DFT results

low-density non-crystalline InGaZnO4 (mass density 4.75 g/cm³), O atom (bonded to 4 Zn at 1.95 to 2.03 Å), defect-free, quenched sample 2 | HSE06 on r²SCAN geometries (remark: such values missed their lab check; a learned potential made the glass) | ¹⁷O QCC (C_Q) 3.22 MHz